Computed values

AlPS4 (P222), electrons
functional: r²SCAN with spin–orbit coupling
Seebeck coefficient at 300 K (doping 1e+18 per cm³): -664 μV/K
Seebeck coefficient at 300 K (doping 1e+19 per cm³): -466 μV/K
Seebeck coefficient at 300 K (doping 1e+20 per cm³): -272 μV/K
Seebeck coefficient at 300 K (doping 1e+21 per cm³): -96 μV/K

AlNaP2O7 (P21/c), holes
functional: HSE06 with spin–orbit coupling
Seebeck coefficient at 300 K (doping 1e+18 per cm³): 680 μV/K
Seebeck coefficient at 300 K (doping 1e+19 per cm³): 482 μV/K
Seebeck coefficient at 300 K (doping 1e+20 per cm³): 284 μV/K
Seebeck coefficient at 300 K (doping 1e+21 per cm³): 95 μV/K

MoTmO4Cl (C2/m), holes
functional: r²SCAN with spin–orbit coupling
Seebeck coefficient at 300 K (doping 1e+18 per cm³): 719 μV/K
Seebeck coefficient at 300 K (doping 1e+19 per cm³): 520 μV/K
Seebeck coefficient at 300 K (doping 1e+20 per cm³): 321 μV/K
Seebeck coefficient at 300 K (doping 1e+21 per cm³): 111 μV/K

phenacite-type MoLi2O4, holes
functional: HSE06 with spin–orbit coupling
remark: The holes are so heavy that they may hop rather than move in bands, which the calculation assumes
Seebeck coefficient at 300 K (doping 1e+18 per cm³): 753 μV/K
Seebeck coefficient at 300 K (doping 1e+19 per cm³): 555 μV/K
Seebeck coefficient at 300 K (doping 1e+20 per cm³): 356 μV/K
Seebeck coefficient at 300 K (doping 1e+21 per cm³): 155 μV/K

Al2TeS2 (I41md), electrons
functional: HSE06 with spin–orbit coupling
Seebeck coefficient at 300 K (doping 1e+18 per cm³): -431 μV/K
Seebeck coefficient at 300 K (doping 1e+19 per cm³): -249 μV/K
Seebeck coefficient at 300 K (doping 1e+20 per cm³): -156 μV/K
Seebeck coefficient at 300 K (doping 1e+21 per cm³): -63 μV/K

GaAs (P42/mnm), holes
functional: HSE06 with spin–orbit coupling
Seebeck coefficient at 300 K (doping 1e+18 per cm³): 398 μV/K
Seebeck coefficient at 300 K (doping 1e+19 per cm³): 221 μV/K
Seebeck coefficient at 300 K (doping 1e+20 per cm³): 99 μV/K
Seebeck coefficient at 300 K (doping 1e+21 per cm³): 33 μV/K

Na2GeTeO6 (P-31c), electrons
functional: r²SCAN with spin–orbit coupling
Seebeck coefficient at 300 K (doping 1e+18 per cm³): -397 μV/K
Seebeck coefficient at 300 K (doping 1e+19 per cm³): -207 μV/K
Seebeck coefficient at 300 K (doping 1e+20 per cm³): -69 μV/K

GaInSr2O5 (Cmc21), holes
functional: r²SCAN with spin–orbit coupling
Seebeck coefficient at 300 K (doping 1e+18 per cm³): 729 μV/K
Seebeck coefficient at 300 K (doping 1e+19 per cm³): 530 μV/K
Seebeck coefficient at 300 K (doping 1e+20 per cm³): 332 μV/K
Seebeck coefficient at 300 K (doping 1e+21 per cm³): 137 μV/K

SiO2 (Cmc21), holes
functional: HSE06 with spin–orbit coupling
remark: The holes are so heavy that they may hop rather than move in bands, which the calculation assumes
Seebeck coefficient at 300 K (doping 1e+18 per cm³): 703 μV/K
Seebeck coefficient at 300 K (doping 1e+19 per cm³): 504 μV/K
Seebeck coefficient at 300 K (doping 1e+20 per cm³): 308 μV/K
Seebeck coefficient at 300 K (doping 1e+21 per cm³): 124 μV/K

BiAgY4S8 (R3m), holes
functional: HSE06 with spin–orbit coupling
Seebeck coefficient at 300 K (doping 1e+18 per cm³): 570 μV/K
Seebeck coefficient at 300 K (doping 1e+19 per cm³): 372 μV/K
Seebeck coefficient at 300 K (doping 1e+20 per cm³): 177 μV/K
Seebeck coefficient at 300 K (doping 1e+21 per cm³): 40 μV/K

orthorhombic-I ZrO2 (Pbca), electrons
functional: HSE06 with spin–orbit coupling
Seebeck coefficient at 300 K (doping 1e+18 per cm³): -648 μV/K
Seebeck coefficient at 300 K (doping 1e+19 per cm³): -450 μV/K
Seebeck coefficient at 300 K (doping 1e+20 per cm³): -254 μV/K
Seebeck coefficient at 300 K (doping 1e+21 per cm³): -86 μV/K

ScRb3F6 (Fm-3m), holes
functional: r²SCAN with spin–orbit coupling
remark: The holes are so heavy that they may hop rather than move in bands, which the calculation assumes
Seebeck coefficient at 300 K (doping 1e+18 per cm³): 867 μV/K
Seebeck coefficient at 300 K (doping 1e+19 per cm³): 669 μV/K
Seebeck coefficient at 300 K (doping 1e+20 per cm³): 470 μV/K
Seebeck coefficient at 300 K (doping 1e+21 per cm³): 272 μV/K

Cd2(SO4)(OH)2 (C2/c), electrons
functional: r²SCAN with spin–orbit coupling
Seebeck coefficient at 300 K (doping 1e+18 per cm³): -384 μV/K
Seebeck coefficient at 300 K (doping 1e+19 per cm³): -195 μV/K
Seebeck coefficient at 300 K (doping 1e+20 per cm³): -59 μV/K

Engel's salt (KMgH9C2O10), electrons
functional: HSE06 with spin–orbit coupling
Seebeck coefficient at 300 K (doping 1e+18 per cm³): -425 μV/K
Seebeck coefficient at 300 K (doping 1e+19 per cm³): -233 μV/K
Seebeck coefficient at 300 K (doping 1e+20 per cm³): -79 μV/K

MgCdZn2Te4 (I-42m), electrons
functional: HSE06 with spin–orbit coupling
Seebeck coefficient at 300 K (doping 1e+18 per cm³): -242 μV/K
Seebeck coefficient at 300 K (doping 1e+19 per cm³): -87 μV/K
Seebeck coefficient at 300 K (doping 1e+20 per cm³): -41 μV/K

NaPTeO5 (P-1), electrons
functional: r²SCAN with spin–orbit coupling
Seebeck coefficient at 300 K (doping 1e+18 per cm³): -604 μV/K
Seebeck coefficient at 300 K (doping 1e+19 per cm³): -407 μV/K
Seebeck coefficient at 300 K (doping 1e+20 per cm³): -216 μV/K
Seebeck coefficient at 300 K (doping 1e+21 per cm³): -66 μV/K